With hybrid DFT (HSE06), we obtain for a neutral O interstitial in YBiO2F2 (P-4m2) (24-atom cell, from the pure elements) a formation energy of 1.3 eV. With PET-OMAD-S (machine-learned potential), we obtain for the monoclinic ordered LaP0.8Sb0.2 (100) surface (C2/m) (film 6.2 angstroms in thickness) a specific surface energy of 1.1 J/m2. With SOGGA, we obtain for rhombohedral Cu7Al (R-3m) an electronic DOS in a window of about ±0.2 eV centered on the Fermi energy of 0.310 states/eV per atom. With r2SCAN+SOC, we obtain for a neutral N vacancy defect (VN) (next to 6 Nb) in orthorhombic Nb5WC2N4 (Imm2) (24 atoms per supercell, pure elements as reference) (remark: doubtful: it includes the strain energy of another functional's geometry) a formation energy of 4.1 eV. With DFT (r2SCAN), we obtain for Zr substituting for Hf (ZrHf) in tetragonal ScHfP2 (I4_1/amd) (1/8 substitution) a lattice constant a of 5.257 Å, a lattice parameter c of 10.56 Å, a mean distance between the dopant and its 6 nearest neighbours of 2.648 Å and a volumetric strain based on volume per atom of 0.280 %. With vdW-DF, we obtain for a neutral Hf vacancy defect (Va_{Hf}) (site 1 of 2) in monoclinic Hf2ZrVSe8 (P2/m) (supercell size: 24 atoms) an electronic DOS in a window of about ±0.4 eV centered on the Fermi energy of 0.478 states/eV per atom, a total spin magnetic moment of the cell of 0.023 μ_B and a maximum local spin moment of 0.458 μ_B. With hybrid DFT (HSE06), we obtain for rhombohedral Ti4Ru (R-3m) an electronic DOS in a window of about ±0.2 eV centered on the Fermi energy of 0.500 states/eV per atom. With DFT (r2SCAN), we obtain for the (001) surface of ZrIn2 (I41/amd) (6.8 Å film) an average nearest-neighbor distance of 3.059 Å, a separation of the film's two opposite outermost atomic planes of 5.024 Å and a minimum atomic pair distance r_min of 3.014 Å.